Q: What does r2SCAN+rVV10 give for the reaction O-H* + SiH(NMe2)3 → O-SiH(NMe2)2* + HNMe2 (first ligand exchange) on hydroxylated anatase TiO2(001), with 4.7 terminal OH per nm² (1.28 nm² cell) (remark: this method missed its lab check on barriers; a barrierless path may exist; a higher saddle may lie on the way; a lower path may exist; the saddle covers only a later part of the step; the saddle covers only part of the step)?
A: The reverse reaction barrier relative to the adsorbed product state is 0.47 eV.

Q: What does RPBE give for a single Co adatom on Ta(110) with W in a quarter of its top layer (remark: the same calculation in r2SCAN+rVV10 missed its lab check on metal adatoms; functionals disagree on its spin; the added element's arrangement is assumed)?
A: The E_ads (vs. isolated atom, negative = bound) is -4.421 eV.

Task: estimate the ωB97X-D3(BJ) result for the gas-phase protolysis SiF4 + PH3 → PH2SiF3 + HF.
Answer: R_Si–F (reacting bond in reactant 1) 1.57 angstrom, first-reactant Mayer bond order for the Si–F bond that undergoes reaction 1.20, Hirshfeld charge of Si in the first reactant 0.69 e, reacting H-P bond distance in reactant 2 1.42 angstrom and Mayer bond order (MBO) of the reactive H–P bond in the second reactant 0.98

Q: What does optB86b-vdW on r2SCAN geometries give for a tin dopant on a rhodium site in RhSi (Pnma, No. 62) (rich limits set by the pure elements or spontaneous vacancies, ignoring other compounds) (remark: not checked against measurements)?
A: The heat of solution of bulk tin at the Rh-rich limit is 3.26 eV and the heat of solution of bulk tin at the Si-rich limit is 1.69 eV.

Task: estimate the binary-encounter-Bethe (BEB) theory on G0W0 levels//ωB97X-D3(BJ) result for gaseous Zn(acac) (name: (acetylacetonato)zinc) (remark: not checked against measurements).
Answer: electron collisional ionisation rate coefficient in a Maxwellian plasma with kT_e = 2 eV 7.6e-16 m³/s, electron collisional ionisation rate coefficient in a Maxwellian plasma with kT_e = 3 eV 4.6e-15 m³/s, electron collisional ionisation rate coefficient in a Maxwellian plasma with kT_e = 5 eV 2.5e-14 m³/s and electron collisional ionisation rate coefficient in a Maxwellian plasma with kT_e = 10 eV 1.2e-13 m³/s

Task: estimate the DFT-LDA result for La,Nb-codoped polar orthorhombic HfO2 (Pca2₁) with 6.25% La and 6.25% Nb on the cation sites (clamped to the polar phase's (001) plane at 0% biaxial strain, in its own lowest orientation, one quasi-random Hf28La2Nb2O64 cell) (remark: not checked against measurements).
Answer: calculated Eg (counting any defect levels) 3.09 eV

Task: estimate the r2SCAN+rVV10 result for the etch step (*Ge)2(*GeF)GeF + Cl2(g) → (*Ge)2GeClF + *GeClF (Cl2 breaking the Ge-Ge dimer bond) on Ge(100)(2×1) with two F atoms per dimer (one on each Ge) (1.28 nm² cell) (remark: its k-points omit Γ, so the gap may be too wide).
Answer: slab HOMO energy vs. vacuum before the reaction step -7.30 eV and position of the slab's lowest empty level prior to reaction, with the vacuum level set to zero -5.94 eV

Task: estimate the r2SCAN molecular dynamics result for the Si recoil in Si2N2O (sinoite structure, axes c < b < a, bonded to 3 N and 1 O, 200-atom cell at 0 K, kicked about 3° off [-100], 15° from pointing at a bonded neighbour, on a line that passes 0.2 Å from the Si atom 3.1 Å ahead) (remark: this method missed its lab check in oxides; from the kinematics of one head-on collision with a free atom).
Answer: threshold H ion energy for any lasting displacement damage 194 eV, threshold He ion energy for any lasting displacement damage 59.5 eV, threshold B ion energy for any lasting displacement damage 32.4 eV, threshold F ion energy for any lasting displacement damage 27.0 eV, threshold Ar ion energy for any lasting displacement damage 26.8 eV and threshold As ion energy for any lasting displacement damage 32.8 eV

Q: What does harmonic transition-state theory on RPBE//rev-vdW-DF2 give for the reaction Ru(C6H6)(chd)* → Ru(cyclo[CCHCHCHCHCH])(chd)* + H* on Ru(0001) (chd: 1,3-cyclohexadiene) (remark: an adsorbate's ring lies on the surface, and has nearly left its metal)?
A: The log10(k_rev/s⁻¹) at 300 °C, per site at unit coverages is -6.7.

Q: What does ωB97X-D3(BJ) give for the gas-phase conversion of MoF5 to Mo(NH2NH)F4 via protonolysis by N2H4 with release of HF?
A: The R_Mo–F (reacting bond in reactant 1) is 1.81 angstrom, the first-reactant Mayer bond order for the Mo–F bond that undergoes reaction is 0.96, the Hirshfeld charge of Mo in the first reactant is 1.08 e, the reacting H-N bond distance in reactant 2 is 1.02 angstrom and the Mayer bond order (MBO) of the reactive H–N bond in the second reactant is 0.99.

Task: estimate the r2SCAN with a full core hole result for an O atom (neighbours Ga at 1.86 Å (which has 5 O), Ga at 1.92 Å (6 O), Ga at 1.95 Å (5 O)) in amorphous-phase Ga2O3 (defect-free, quenched sample 7, 1 eV broadening, energy scale calibrated to ZnO's measured peak) (remark: not checked against measurements; a learned potential made the glass).
Answer: maximum cross-section σ_max of the 1st of 3 O K-edge absorption peaks 1.02 Mb, oxygen K-edge photoabsorption cross section at peak 2 of 3 0.83 Mb and O K-edge XANES intensity at the top of peak 3 of 3 (as a cross section) 0.81 Mb

Q: What does DD-r2SCAN give for nitrogen in an interstitial position in bixbyite In2O3 (Ia-3, No. 206) (net spin 2 μB at charge +1 and 1 μB at charge 0) (remark: such values missed their lab check)?
A: The vertical optical ionization energy, electron to the conduction band, initial charge state 0 is 1.99 eV.

Task: estimate the HSE06 ΔSCF result for an O atom (bonded to 2 Si at 1.61 to 1.62 Å with an angle of 155°; 4.1 Å from the defect's centre; 0.3 Å into the amorphous SiO2 from the interface) at a Si vacancy with added 3 H (charge 0; spin moment 1 μB; 3.3 Å into the Si from the interface) in a stack of Si(001)–SiO2 interface model 3 (remark: atoms' shifts narrowly missed their lab check; one small model of the interface; the mean of any spin-split line).
Answer: O 1s core-level shift with respect to the mean binding energy in the interior of a-SiO2 without the defect -0.97 eV

Q: What does r2SCAN meta-GGA give for the Ir Σ3 (112)[1-10] symmetric tilt grain boundary (fcc) (pulled along its normal at 0 K with the lateral lattice held, 32-site bicrystal 2.7 Å across at its narrowest with boundaries 13 Å apart, 450 eV cutoff, strain counted from the clean bicrystal's length)?
A: The length of the most elongated Ir–Ir bond at the maximum stress is 3.67 angstrom, the R_void,max at the highest stress, to the nearest nuclear center is 2.3 angstrom and the maximum relative lateral slip of neighbor atoms at the stress maximum is 0.4 angstrom.

Task: estimate the GGA-PBEsol result for the band of the Hf-O stretch of OH bonded to Hf (one mode per cell) at the reacting site before the step O-H* + SiCl4 → O-SiCl3* + HCl on (-111) facet of monoclinic HfO2 hydroxylated to 2.3 terminal and 2.3 bridging OH sites per nm² (1.3 nm² cell) (remark: not checked against measurements; less sure, as it couples to atoms that were held).
Answer: infrared intensity per cell for polarization perpendicular to the surface 22 km/mol

Task: estimate the optB88-vdW//rev-vdW-DF2 result for Al(EtCp)I2 adsorbed on Al-terminated Ni2Al3(10-11) (remark: the same calculation in rev-vdW-DF2 missed its lab check; an adsorbate's ring lies on the surface, and has nearly left its metal; some starts fell apart, so it may be short-lived).
Answer: energy of adsorption (negative = exothermic) -3.03 eV and formation energy ΔEf with respect to solid aluminum and gaseous CH4, HI and H2 1.70 eV